Computed values

DFT (r2SCAN) gives Ca₃In₂Si₃O₁₂ garnet a 1D u_rms(Ca) at 298 K of 0.077 Å, a 1D u_rms(In) at 298 K of 0.062 Å, a 1D u_rms(Si) at 298 K of 0.059 Å and a 1D u_rms(O) at 298 K of 0.074 Å. DFT (r2SCAN) predicts that InAlMoO₆ (No. 102) has a 1D u_rms(In) at 298 K of 0.066 Å, a 1D u_rms(Al) at 298 K of 0.064 Å, a 1D u_rms(Mo) at 298 K of 0.055 Å and a 1D u_rms(O) at 298 K of 0.073 Å. DFT (r2SCAN) gives MgZn₂WO₆ (No. 146) a 1D u_rms(Mg) at 298 K of 0.074 Å, a 1D u_rms(Zn) at 298 K of 0.105 Å, a 1D u_rms(W) at 298 K of 0.060 Å and a 1D u_rms(O) at 298 K of 0.080 Å. DFT (r2SCAN) predicts that KNaEuNbO₅ (No. 129) has a 1D u_rms(K) at 298 K of 0.162 Å, a 1D u_rms(Na) at 298 K of 0.093 Å, a 1D u_rms(Eu) at 298 K of 0.075 Å, a 1D u_rms(Nb) at 298 K of 0.071 Å and a 1D u_rms(O) at 298 K of 0.101 Å.